First-principles data

When CoPtNi2 in C2/m is calculated with MACE-MPA-0 (machine-learned potential), the B0 is 217 GPa.
We ran GGA-PBEsol on ZrTa3N4 in R-3m (pressure: 2 GPa) and found that its density of states within about 0.2 eV of the Fermi energy is 0.410 states/eV per atom.
When Hf2TiSiO8 in I-4m2 (-2.4% uniaxial strain along [110]) is calculated with optB88-vdW, the calculated smallest valence-to-conduction band gap at the same k-point is 3.578 eV.
We ran r²SCAN on SrAlSn in P-6m2 (cell parameters taken from SrAlGe) and found that its lowest ω_opt(Γ) (< 0 if imaginary) is -79.44 cm-1.
When ordered Ba0.5Ca0.5SnO3 in P4/mmm ((001)-plane biaxial strain: -2.4%, cell clamped out of plane) is calculated with DFT-LDA (remark: doubtful), the E_strain is 22.73 meV per atom.
When GeBi2Se2Te2 in Imm2 is calculated with GGA-PBEsol, the average volume per atom is 31.3 Å^3/atom.
When AuSi2N3 in Cmc2_1 (under biaxial strain of +2.4% in the (100) plane) is calculated with GGA-PBEsol, the effective mass of electrons is 1.12 mₑ.
When ordered Hf0.25Ti0.75Si in Pmn2_1 (ordered, space group Pmn21, 20% unlike pairs) is calculated with GGA-PBE, the average volume per atom is 15.5 Å^3/atom.
When ScCo3P2 in P6/mmm is calculated with GGA-PBE, the a is 5.011 Å, the unit-cell edge length c is 3.428 Å, the volumetric mass density is 6.319 g/cm^3, the average nearest-neighbour interatomic distance is 2.351 Å, the shortest bond length from Sc to its first coordination sphere is 2.893 Å and the d_max from Sc to its first coordination shell is 3.428 Å.
When ordered Sn0.375Si0.625 in P-43m is calculated with GGA-PBEsol, the average volume per atom is 25.0 Å^3/atom.
We ran r²SCAN on HfZrWC in P-6m2 (uniaxial strain ∥ [0001]: -2%) and found that its mean strain normal to the load axis is 0.497 %.
We ran SevenNet-0 (machine-learned potential) on LaPt2Si in R-3m and found that its average volume per atom is 20.8 Å^3/atom.